Q: What does DFT-r2SCAN give for hexagonal Sr-Au-Ga compound Sr2AuGa3 in P-6m2?
A: The N(EF) including spin-orbit coupling is 0.66 per eV per atom.

Q: What does r2SCAN+rVV10 give for monoclinic AgY6Te3Se2 in C2/m?
A: The N(EF) including spin-orbit coupling is 0.40 per eV per atom.